DFT results

Y at the Σ3 (111)[1-10] symmetric tilt grain boundary in fcc Cu, substituting for Cu 2.1 Å from the boundary plane, one solute atom per 0.66 nm² / DFT-r2SCAN (remark: this method missed its lab check) / solute segregation energy, referenced to a substitutional site in bulk Cu (negative values favour segregation) 0.10 eV